[r²SCAN] monoclinic La3SbO3 (010) surface (C2/m), top layer La3SbO3, then La3SbO3: surface relaxation Δz of the outer La atoms (relative to the slab center, outward positive) = -0.13 angstrom, surface relaxation Δz of the outer Sb atoms (relative to the slab center, outward positive) = -0.03 angstrom
[r2SCAN with HSE06 band edges] orthorhombic Mg2OSe (Pmmn), thulium incorporated on the magnesium sublattice, Wyckoff 2a (0.25, 0.25, 0.17), at the chemical potential limit that most favors the defect (remark: further charges may be stable): E_form at the VBM (q = +1) = -1.83 eV, E_form at the VBM (q = 0) = 1.12 eV